Computed values

Within DFT (r2SCAN), ScB4N5 (space group I-4) (remark: doubtful) is found to have a CBM effective mass of 0.81 m₀. orthorhombic Ru5CoAl6 (space group Cmmm, No. 65) was studied in rev-vdW-DF2, where its DOS within ~0.4 eV of EF equals 0.732 states/eV per atom.